Simulation summary

Task: estimate the r2SCAN+rVV10 result for Sn2(SO4)F2·H2O (space group P2_1/c).
Answer: C46 -1.7 GPa

Q: What does r2SCAN+rVV10 give for Fr2NaSb (space group P63/mmc)?
A: The electron occupation of the 5s subshell per antimony atom is 1.8, the Sb 5s-band center vs. VBM (occupied states) is -7.17 eV, the electron occupation of the 5p subshell per antimony atom is 4.7 and the Sb 5p-band center vs. VBM (occupied states) is -0.39 eV.

Task: estimate the r2SCAN result for InCoY2 (space group P4/mmm).
Answer: volume dependence of the magnetic moment, ∂ln m/∂ln V 0.64 and bulk modulus B 67.5 GPa

Q: What does r2SCAN give for Al5Zn7La (space group Imm2)?
A: The electron occupation of the 3p subshell per aluminum atom is 2.8 and the centre of gravity of the occupied Al 3p states with respect to the Fermi energy is -4.18 eV.

Task: estimate the r2SCAN result for LaSc2Ag (space group P4/mmm).
Answer: real part of the relative permittivity at 633 nm -1.9 and imaginary part of the dielectric constant at a wavelength of 633 nm 20

Task: estimate the r2SCAN+U result for VTiMg14O16 (space group Pmmm).
Answer: electric field gradient V_zz at Ti -5.68 ×10²¹ V/m², EFG asymmetry (Ti) 0.11, unsigned quadrupole coupling constant (QCC) of Ti 33.9 MHz, max. NQR freq. (Ti) 7.26 MHz, electric field gradient V_zz at V 1.07 ×10²¹ V/m² and EFG asymmetry (V) 0.60

Task: estimate the r2SCAN result for Pd3RhB2 (space group Pm).
Answer: real part of the relative permittivity at 633 nm 1.2 and imaginary part of the dielectric constant at a wavelength of 633 nm 16

Q: What does r2SCAN + spin-orbit coupling give for aluminium tantalate (AlTaO4) (space group Pnc2)?
A: The hole-band spin splitting is 0.00 meV and the conduction-band spin splitting Δ_c is 45 meV.

Task: estimate the r2SCAN result for Sn3Pt2NiY3 (space group P-62m).
Answer: imaginary dielectric function ε_2 (interband only) at 0.5 eV 16, imaginary dielectric function ε_2 (interband only) at 0.75 eV 19, imaginary dielectric function ε_2 (interband only) at 1 eV 34, imaginary dielectric function ε_2 (interband only) at 1.25 eV 31, imaginary dielectric function ε_2 (interband only) at 1.5 eV 27 and imaginary dielectric function ε_2 (interband only) at 2 eV 21

Q: What does r2SCAN give for VNb4Ti (space group P-1) (remark: metallic, and in good metals electrons carry most of the heat)?
A: The K/G is 4.98, the longitudinal wave speed c_L is 4.74 km s⁻¹, the v_t is 1.89 km s⁻¹, the average speed of sound is 2.14 km s⁻¹, the T_D is 246 K and the κ_min is 0.71 W m⁻¹ K⁻¹.

Task: estimate the r2SCAN+rVV10 result for Ag2SnAsTe4 (space group P2/m).
Answer: centre of gravity of the occupied Te 5p states with respect to the Fermi energy -3.11 eV

Q: What does r2SCAN+rVV10 give for CoRh2Te6 (space group C2/m)?
A: The mean Bader charge on cobalt atoms is 0.12 e, the mean Bader charge on rhodium atoms is -0.24 e and the mean Bader charge on tellurium atoms is 0.06 e.